Computed values

| Compound | Case | Functional | Remark | Result |
|---|---|---|---|---|
| 0.25 ML O(hcp)/Ru(0001)-(2×2) | surface Ru atom (bonded to 9 Ru, and to O and C of the adsorbate; 1.2 Å below the adsorbate-free surface's top heavy atom; one of 2 alike) beside the adsorbed product of the step Ru(dmbd)(CO)3 → Ru(dmbd)(CO)2* + CO* (dmbd = 2,3-dimethylbutadiene), coverage 0.99 per nm² | r2SCAN ΔSCF on r2SCAN+rVV10 geometries | its lab check passed, but had no case like this; the product may have lower forms | ruthenium 3d5/2 electron binding energy below the Fermi level after calibration against a single experimental peak 279.77 eV; Ru 3d5/2 core-level shift with respect to the substrate line -0.22 eV; Ru 3d5/2 CLS in the initial-state approximation, relative to the substrate peak -0.19 eV; final-state contribution to the Ru 3d5/2 core-level shift relative to the substrate peak -0.03 eV |
| clean RuAl(110) surface | surface Ru atom (bonded to 6 Al and 4 Ru, and to C and Al of the adsorbate; 0.2 Å above the adsorbate-free surface's top heavy atom; one of 2 alike) beside intact adsorbed AlMe3, coverage 1.00 per nm² | PBEsol ΔSCF on r2SCAN+rVV10 geometries | its lab check passed, but had no case like this; its calibration, in a metal, may not carry over | ruthenium 3d5/2 electron binding energy below the Fermi level after calibration against a single experimental peak 278.90 eV |